Mg$_{3}$Nb$_{2}$O$_{8}$(111) surface (space group C2/m, No. 12), outermost layer a half-occupied layer of O, subsurface a half-occupied layer of O and Mg, from the bulk band edges
functional: r²SCAN
ionization energy: 8.46 eV

ordered Cd$_{0.2}$Zn$_{0.8}$S (space group P3m1, No. 156)
functional: r²SCAN
formation enthalpy: -0.92 eV/atom

MgAu2F8 (space group P21/c), interstitial F
functional: HSE
(+/0) CTL above the VBM: 0.94 eV
(+/0) CTL below the CBM: 3.24 eV
(0/-) CTL above the VBM: 2.43 eV
(0/-) CTL below the CBM: 1.75 eV

Na2MnGeO4 (space group Pc), (011) surface, ending in half a plane of Na over O, from the bulk band edges
functional: HSE
ionization energy: 5.69 eV

Y3Ga5O12 (space group Ia-3d), neutral O vacancy, O-rich
functional: r²SCAN
defect formation energy: 5.02 eV

skutterudite As$_{12}$LaRu$_{4}$(211) surface, outermost layer Ru (out of LaRu$_{2}$), subsurface As
functional: r²SCAN
workfunction: 4.53 eV

CuP$_{3}$Si$_{2}$ (space group Cc, No. 9), phosphorus vacancy, 4a position with (x, y, z) = (0.12, 0.08, 0.37)
functional: r2SCAN with HSE06 band edges
remark: further charges may be stable
number of unpaired electrons in the 0 charge state: 1
number of unpaired electrons in the -1 charge state: 0.00

calcium thiocyanate (space group C2/c, No. 15), fluorine dopant on a sulfur site, equilibrated with the crystal's decomposition phases
functional: r2SCAN with HSE06 band edges
remark: further charges may be stable
defect formation energy ΔH$_{D}$,q (q = +1, E$_{F}$ = E$_{V}$): 2.21 eV
defect formation energy ΔH$_{D}$,q (q = -1, E$_{F}$ = E$_{V}$): 3.96 eV